Calculated properties

At the revM06 level, Al$_{4}$S$_{4}$TeSe in Imm2, #44 shows a mixing energy relative to Al$_{2}$S$_{2}$Se and Al$_{2}$S$_{2}$Te in the I41md structure of 1.599 meV per atom.